## AgNiO4V (space group Pnma)
r2SCAN+U results
total magnetic moment per atom: 0.00 μ_B/atom

## GaIrPtS2Te (space group P21), (010) face
r²SCAN results
surface formation energy: 0.92 J m⁻²

## Al6Cu3Sc2Zn8 (space group R-3m)
r²SCAN results
phonon-limited resistivity at 300 K along the most conductive direction (r2SCAN): 14.94 μΩ cm
maximum-to-minimum directional resistivity ratio from the r²SCAN functional: 1.39
Ziman resistivity ρe-ph at T = 77 K (r²SCAN): 2.61 μΩ cm
temperature coefficient of the phonon-limited resistivity at 300 K in r2SCAN: 0.372 % per K
r2SCAN Drude scattering time τ at 300 K: 19.8 fs
r2SCAN plasma frequency: 3.67 eV

## NaZn2ScO4 (space group R-3m), temperature: 300
Boltzmann equation in PET-MAD, on a structure that the potential relaxed and DFT didn't results
coherence (tunnelling) conductivity normalised to total κL at 300 K (BTE, MLIP force constants): 2.21 %
relative weight of the four-phonon channel in the scattering of phonons that carry heat, from MLIP-based Boltzmann transport at 300 K: 6.8 %
thermal-conductivity-weighted median phonon mean free path at 300 K from the BTE with a machine-learning interatomic potential: 23.5 nm
MLIP lattice thermal conductivity in the a direction at 300 K from the phonon BTE: 17.02 W/m-K
b-axis lattice thermal conductivity at 300 K (machine-learned interatomic potential, phonon BTE): 17.02 W/m-K
lattice thermal conductivity along [001] at 300 K obtained by solving the BTE with MLIP force constants: 3.72 W/m-K

## antiperovskite Fe3NPd
r²SCAN results
atomic volume: 11.4 Å^3/atom

## TlInSe2 (space group R-3m)
HSE results
theoretical band gap: 0.43 eV
expt.: TlInSe2 (I4/mcm): band gap 1.1 eV

## CuMnS2 (space group I-42d), (112) face
r²SCAN results
surface formation energy: 0.57 J m⁻²

## ScZr2C3 (space group C2/m)
r²SCAN results
atomic volume: 13.8 Å^3/atom

## Mg11Cu2Sb8 (space group P-1)
r²SCAN results
theoretical band gap: 0.59 eV

## Sc2WC2N (space group P-3m1)
revTPSS results
density: 7.78 g/cc
density of states at the Fermi energy: 0.30 per eV per atom

## O4Y2 (space group C2/m)
r2SCAN+rVV10 results
theoretical band gap: 4.27 eV

## AsInNi2 (space group Pmmn)
r²SCAN results
density: 8.27 g/cc
decomposition energy (negative if stable): 3 meV atom⁻¹
E_coh per atom: 3.92 eV atom⁻¹
density of states at the Fermi energy: 0.52 per eV per atom

## Lu2O2Te (space group P-3m1)
HSE results
theoretical band gap: 1.05 eV

## HgTe3Zn2 (space group Cc)
HSE results
E_form: -0.50 eV atom⁻¹

## Co2AlSi2 (space group P3m1)
r²SCAN results
bulk modulus B: 199 GPa

## O6TaTiV (space group P42nm), temperature: 300
Boltzmann equation in PET-OMat, on a structure that the potential relaxed and DFT didn't results
coherence (tunnelling) conductivity normalised to total κL at 300 K (BTE, MLIP force constants): 34.79 %
relative weight of the four-phonon channel in the scattering of phonons that carry heat, from MLIP-based Boltzmann transport at 300 K: 18.3 %
thermal-conductivity-weighted median phonon mean free path at 300 K from the BTE with a machine-learning interatomic potential: 6.2 nm
MLIP lattice thermal conductivity in the a direction at 300 K from the phonon BTE: 2.43 W/m-K
b-axis lattice thermal conductivity at 300 K (machine-learned interatomic potential, phonon BTE): 2.43 W/m-K
lattice thermal conductivity along [001] at 300 K obtained by solving the BTE with MLIP force constants: 3.01 W/m-K